tetragonal BiOI: calculated and measured properties

### Lattice constant c
| source | value | notes |
|---|---|---|
| experiment | 9.14 Å | PbFCl type |
| experiment | 9.16 Å | E0_1 type |
| experiment | 9.149 Å | PbFCl type, 298 K |
| experiment | 9.168 Å | tetragonal |
| r2SCAN0 | 9.589 Å | calculated |
| PBE+D3(BJ) | 9.118 Å | calculated |
| DFT (PBE) | 10.39 Å | calculated |
| BEEF-vdW | 9.933 Å | calculated |
| DFT (LDA) | 9.001 Å | calculated |
| r2SCAN+rVV10 | 9.24 Å | calculated |
| r2SCAN+D3(BJ) | 9.249 Å | calculated |
| vdW-DF2 | 9.755 Å | calculated |
| MS2 | 9.654 Å | calculated |
| DFT (PBEsol) | 9.312 Å | calculated |
| HSEsol | 9.382 Å | calculated |
| DFT (r2SCAN) | 9.611 Å | calculated |
| PBE0 | 10.07 Å | calculated |
| hybrid DFT (HSE06) | 10.05 Å | calculated |